Simulation summary

hafnium incorporated at one Si lattice site 4.4 Å beneath the Si-terminated (112) surface of MoSi2 (tetragonal); RPBE on rescaled rev-vdW-DF2 geometries (remark: the same calculation in rev-vdW-DF2 missed its lab check on pure metals); substitution energy of Hf for Si relative to bulk Hf and bulk Si: 1.16 eV
rutile TiO2 with 2 Al_Ti and 1 V_O per 8-f.u. cell, lowest arrangement found, (101) film strained 50% of the way to the lattice of SnO2, space group P1, the ideal rutile cell's axes, single domain at 0 K and fixed strain; DFT-LDA (remark: the same calculation in r2SCAN+rVV10 missed its lab check; the cell is polar, so this may be a frozen ferroelectric's response; undoped rutile TiO2 comes out much too soft); out-of-plane differential permittivity averaged over fields from −1 to +1 MV/cm: 64.6; induced OOP polarization at 1 MV/cm (dielectrically stiffer sense): 5.53 μC/cm2; capacitive energy density at 1 MV/cm (E ⊥ film plane, stiffer bias direction): 2.71 J/cm³
SiH4/fluorinated rutile-TiO2(110) (F_t 5.2 nm⁻², F_br 5.2 nm⁻²), associative (non-dissociative) adsorption at 0.87 nm⁻²; r²SCAN+rVV10 (remark: not checked against measurements; depends on the slab's thickness; the surface is metastable, as it has a lower form; at best metastable, as a reacted form is lower in r2SCAN+rVV10); binding energy to the surface (negative if bound): -0.18 eV
the aqueous cleavage of the Ga-As bond of Ga(OH)2(H2O)-AsH2 (a cluster model of GaAs) by OH⁻, no further explicit waters, etchant at 1 mol/L, hydrolysis; LC-ωPBE-D3(BJ)/SMD//B3LYP-D4 (remark: this method missed its lab check; the change with temperature is unreliable; the metal has fewer neighbors than in many solids, so may react far more easily than its film; the metal may hold too few waters; with so few waters the separated reactants lie too high, so the etchant seems too reactive; ωB97M-V's barriers on metals are below measured ones); decadic logarithm of the Eyring–Polanyi rate per bond in s⁻¹ at 80 °C with etchant at 1 mol dm⁻³: -1.0
the gas-phase dissociative ionization e⁻ + TiCpCl → TiCl⁺ + Cp + 2 e⁻; PBE0-D3(BJ)//ωB97X-D3(BJ) (remark: not checked against measurements); reaction threshold energy from thermochemistry at 0 K: 11.58 eV
diamond cubic Si, point defect Re_Si, charge 0, spin 1/2, about D2d symmetry, nucleus: Si with 4 Si at 2.35 to 2.36 Å, 4.52 Å from the atom with the most spin, mean of 4 alike; r²SCAN on HSE06 geometries (remark: a mean over unlike nuclei or directions; the isotropic part lacks core polarization); isotropic hyperfine constant a(²⁹Si): 1.43 MHz; b(²⁹Si) (A∥ = a + 2b): -0.18 MHz
rutile phase of TiO2, (111) film clamped to the lattice of RhO2, space group C2/m, the ideal rutile cell's axes a ≤ b, single domain at 0 K and fixed strain; DFT-LDA (remark: the same calculation in r2SCAN+rVV10 missed its lab check; its symmetry isn't settled; undoped rutile TiO2 comes out much too soft); out-of-plane differential permittivity averaged over fields from −1 to +1 MV/cm: 312; change in out-of-plane polarization from 0 to 1 MV/cm: 27.50 μC/cm2; stored energy density at an out-of-plane field of 1 MV/cm: 12.86 J/cm³
TiO2 in the rutile structure with Sr on 1 of the Ti sites and F on 2 of the O sites in 16 formula units, lowest in energy of the arrangements tried, cell shape and volume relaxed, space group P1; HSE06 on r²SCAN+rVV10 geometries (remark: not checked against measurements; the rutile cell can't hold a distortion that may lower it); calculated band gap E_g: 3.50 eV
the aqueous cleavage of the Si-Sn bond of SiH3-SnH3 (a cluster model of SiGeSn) by F⁻, 3 further explicit waters, etchant at 1 mol/L, associative path; ωB97M-V/SMD//B3LYP-D4 (remark: this method missed its lab check); Gibbs free energy of the product complex relative to the separated reactants at 25 °C: -16.6 kJ mol⁻¹
V2GeC in P63/mmc, r2SCAN structure; GGA-PBEsol; ⟨v_F⟩: 3.95 ×10⁵ m/s
bare W(110) surface, O atom (in C2H5O; bonded to C, and to W of the surface) of reacted Si(OEt)4 (split into C6H15O3Si (on W) and C2H5O (on W)), adsorbed at an areal density of 0.88/nm²; r²SCAN+rVV10 (remark: other products may be lower); O–C bond length: 1.41 Å; adsorbate–substrate bond distance d(O–W): 1.87 Å; perpendicular height above the outermost heavy atom of the adsorbate-free substrate: 2.2 Å
gas-phase DEA pathway of AlCl3(OH2) with AlCl3⁻ as the ionic fragment and H2O as the neutral fragment; r²SCAN-D4//ωB97X-D3(BJ) (remark: not checked against measurements); reaction threshold energy from thermochemistry at 0 K: -0.33 eV
polar Pca2_1 Hf0.5Zr0.5O2(001) slab between the (110) faces of two molybdenum electrodes shorted together, 8 cation planes thick, ordered alloy, bcc Mo strained to fit the film, abrupt single-domain model, polarization counted from cubic fluorite, with 1/2 O removed and 1/2 F added for each outermost cation at its top interface, polarized toward the top interface, at the interface that the polarization points toward; r²SCAN+rVV10 (remark: not checked against measurements); areal density of Zr(film)–Mo(electrode) contacts: 13.9 per nm²; minimum distance between Zr in the film and Mo in the electrode: 2.76 Å; mean contact distance d(Zr_film–Mo_electrode): 3.21 Å; areal density of Hf(film)–Mo(electrode) contacts: 13.9 per nm²; minimum distance between Hf in the film and Mo in the electrode: 2.80 Å; mean contact distance d(Hf_film–Mo_electrode): 3.25 Å
gas-phase reaction BCl2(iPr-amd) → BCl2 + iPr-amd, iPr-amd: N,N'-diisopropylacetamidinato; a collision-limit estimate on ωB97M(2)//PBE0-D3(BJ) (remark: not checked against measurements); log10 k_∞ (s⁻¹), upper bound, 200 °C: -38.4; log10 k_∞ (s⁻¹), upper bound, 300 °C: -28.1; log10 k_∞ (s⁻¹), upper bound, 400 °C: -20.8
ordered Hf0.5Zr0.5O2 in Pc, interstitial Ta diffusion, an ordered alloy, path: the lowest for long-range travel along one line, charge +2; GGA-PBEsol (remark: a rival form or path lies close; the supercell may bias an open shell's anisotropy; not checked against measurements); lowest principal component of the activation elastic dipole tensor, transition state minus the orientation average of the ground state (positive if the crystal expands): -7.2 eV; intermediate principal component of the activation elastic dipole, saddle point minus orientation-averaged ground state (positive if it expands the crystal): 0.7 eV; largest eigenvalue of ΔP_ij = P_ij(saddle) − ⟨P_ij(ground state)⟩ averaged over orientations (positive for lattice expansion): 18.4 eV
bare Ru(0001) versus amorphous SiO2 with 4.1 F per nm², initial uptake of RuO4 with no inhibitor, precursor supplied at 10 Pa; transition-state theory on r²SCAN+rVV10 (no better than guessing on published processes) (remark: this method missed its lab check on sticking probabilities; first steps on ideal surfaces, not a film's selectivity; one patch of a glass that a learned potential made; the limits are for a further step that takes 1 s or no time; the slab has a lower form; this approach missed its lab check on selectivity; uptake on Ru(0001) may be too high; uptake on fluorinated SiO2 may be too high); lower limit of log10 of the uptake rate on Ru(0001) over that on fluorinated SiO2 (150 °C): 11.2; lower limit of log10 of the uptake rate on Ru(0001) over that on fluorinated SiO2 (250 °C): 9.9; lower limit of log10 of the uptake rate on Ru(0001) over that on fluorinated SiO2 (350 °C): 8.9; upper limit of log10 of the uptake rate on Ru(0001) over that on fluorinated SiO2 (150 °C): 23.9; upper limit of log10 of the uptake rate on Ru(0001) over that on fluorinated SiO2 (250 °C): 22.5; upper limit of log10 of the uptake rate on Ru(0001) over that on fluorinated SiO2 (350 °C): 21.5
single H substituting for one O in amorphous Ga–Zn oxide of composition Ga:Zn = 2:1, mean across sites, E_F at CBM, reservoirs ½O2 and ½H2; HISS (remark: a learned potential made the glass; not checked against measurements); charged-state formation energy (q = +1): 4.54 eV
β-Si3N4(0001) functionalized with 6.0 NH2 and 6.0 NH per square nanometer, reaction N-SiH2I* + NH2 → N-SiHI* + NH3 (hydrogen abstraction by a radical; following N-H* + SiH2I2 → N-SiH2I* + HI; the grafted Si is bonded to one NH of the surface), slab area 1.50 nm² per cell; transition-state theory on HSE06-D3(BJ)//r²SCAN+rVV10 with a ωB97M-V cluster correction (remark: not checked against measurements); decadic logarithm of the rate of passage over the barrier (s⁻¹ per empty site) starting from gas at 1 Torr and 100 °C: 3.0; decadic logarithm of the rate of passage over the barrier (s⁻¹ per empty site) starting from gas at 1 Torr and 200 °C: 3.1; decadic logarithm of the rate of passage over the barrier (s⁻¹ per empty site) starting from gas at 1 Torr and 300 °C: 3.1; decadic logarithm of the rate of passage over the barrier (s⁻¹ per empty site) starting from gas at 1 Torr and 400 °C: 3.2; log10 k for the surface reaction of the adsorbed reactant (k in s⁻¹, 100 °C): 9.1; log10 k for the surface reaction of the adsorbed reactant (k in s⁻¹, 200 °C): 9.6
B27-TiB, Fuchs–Sondheimer p = 0, no grain-boundary scattering, averaged over orientations; RPBE + a Boltzmann size-effect model (remark: not checked against measurements; its bulk resistivity comes from a calculation that missed its lab check); film resistivity ρ at t = 5 nm, T = 295 K: 33.6 uOhm cm; film resistivity ρ at t = 10 nm, T = 295 K: 26.8 uOhm cm; film resistivity ρ at t = 20 nm, T = 295 K: 23.3 uOhm cm; film resistivity ρ at t = 50 nm, T = 295 K: 21.3 uOhm cm
AlN(10-10), with one F on each top Al and one H on each top N, after replacing 6.5 N per nm² by 3 F each, removal of one surface atom as AlF3(g), 0.93 nm^2 surface supercell; RPBE//r²SCAN+rVV10 (remark: not checked against measurements; a rebuilt layer, which a real surface needn't reach; an upper bound); energy of removal at the most favourable site found, using surface ligands where any are needed: 2.07 eV
wurtzite InN in P63mc, interstitial Ti; HSE; r_min(Ti–N), charge state q = +4: 1.88 Å
gas-phase electron-impact dissociative ionization e + Co(CO)2(NO) → Co(CO)2⁺ + NO + 2e; PBE0-D3(BJ)//ωB97X-D3(BJ) (remark: not checked against measurements); reaction threshold energy from thermochemistry at 0 K: 8.65 eV
unimolecular decomposition of the isolated, weakly bound SnCl2(CO)⁻ complex to SnCl(CO)⁻ and atomic Cl; ωB97M-V//ωB97X-D3(BJ) (remark: not checked against measurements); reaction energy for dissociation at 0 K: 4.12 eV
OH-terminated α-cristobalite SiO2(101) (single silanols, 4.9 nm⁻²), ordered monolayer of the aminosilane C10H17NSi (O-H* + R-SiMe2(NMe2) → O-SiMe2R* + HNMe2, R = phenyl), surface density 2.45 molecules per nm², 2 in each cell; BEEF-vdW on rev-vdW-DF2 geometries (remark: not checked against measurements); energy of reaction per attached molecule starting from the unfunctionalised substrate and the gas (negative if downhill): -1.00 eV
single nitrogen adatom on a bare GaN(10-10) surface; transition-state theory on rev-vdW-DF2 with r²SCAN+rVV10's prefactor (remark: the same calculation in r2SCAN+rVV10 missed its lab check on barriers; the adatom is metastable, as it's lower once it enters or rearranges the surface); hopping rate per path in the easiest direction at 25 °C: 2.5e-23 s⁻¹; hopping rate per path in the easiest direction at 100 °C: 4.3e-16 s⁻¹; hopping rate per path in the easiest direction at 250 °C: 7.7e-08 s⁻¹; hopping rate per path in the easiest direction at 400 °C: 0.0030 s⁻¹
amorphous In-Ga-Zn oxide (In:Ga:Zn = 5:1:3), O atom (of a hydroxyl; neighbours Zn at 2.03 Å (which has 3 O), In at 2.18 Å (5 O), In at 2.36 Å (6 O); H at 1.002 Å; 1.0 Å from the defect) at interstitial H (charge -1; as a hydroxyl; nearest metals Zn at 2.4 Å, In at 2.6 Å, Zn at 2.6 Å, In at 2.7 Å and Zn at 2.9 Å); r²SCAN (remark: such values missed their lab check; a learned potential made the glass; it may ionize in a larger cell; metals trap two of the electrons, and in HSE06 such forms are almost never as stable as charge +1; includes a lasting rearrangement of the glass); nuclear quadrupole coupling constant C_Q of ¹⁷O: -3.96 MHz; η (EFG): 0.48
Rh(C2H4)2Cp adsorbed on Rh(111) precovered with 5.1 H per nm², cell cross-section 1.57 nm^2; rev-vdW-DF2 (remark: this method missed its lab check on clean surfaces); formation energy (against Rh(C2H4)2Cp(g)): -1.35 eV; adsorption energy difference from the bare surface (positive if weaker): 0.05 eV
ZrO2, antipolar o-phase (Pbca), Sn on 3.12% of cation sites, 3.12% of O sites vacant and uncompensated, cell and ions relaxed to zero stress, single Zr31SnO62 SQS cell; HSE06 on r²SCAN+rVV10 geometries (remark: not checked against measurements); E − E_Pca2_1: 3.7 meV per formula unit
bare monoclinic HfO2(001), surface O atom (bonded to 4 Hf; 2.8 Å below the adsorbate-free surface's top heavy atom) beside reacted acetic acid (split into C2H3O (on Hf and O) and OH (on Hf)), coverage 0.95 per nm²; r²SCAN+rVV10 (remark: the surface is metastable, as it has a lower form; other products may be lower); min. O-Hf bond distance: 2.08 Å; largest bonded O–Hf distance: 2.46 Å
wurtzite Al0.67Sc0.33N doped with 16.7% B on the cation sites, (0001) epitaxial film, -3% biaxial strain, alloy modeled by one Al24Sc16B8N48 SQS; r²SCAN+rVV10; mean Bader charge on Al atoms: 2.49 e; mean Bader charge on Sc atoms: 1.87 e; mean Bader charge on B atoms: 2.24 e; mean Bader charge on N atoms: -2.24 e
polar orthorhombic (Pca21) ZrO2 with Ca on 3.12% of the cation sites and compensating vacancies on 1.56% of the O sites, (001) film at 0% biaxial strain, one quasi-random Zr31CaO63 cell, single domain, axis 1 the long one and 3 along the polarization as counted from fluorite; r²SCAN (remark: not checked against measurements); e33: -1.29 C/m²; e31: -1.59 C/m²; e32: -1.82 C/m²; e15: -0.26 C/m²; e24: 0.68 C/m²
rutile SnO2, point defect Vac_O, charge 0, atom: Sn with 5 O at 2.07 to 2.08 Å, 2.0 Å from the defect; r²SCAN ΔSCF (remark: such values missed their lab check, which had only other elements); Sn 3d core-level shift (CLS) referenced to the ideal bulk crystal: -0.48 eV; initial-state term of ΔE_B(Sn 3d) (defective minus perfect crystal): 0.16 eV; screening contribution to the Sn 3d binding-energy shift with respect to the pristine crystal: -0.64 eV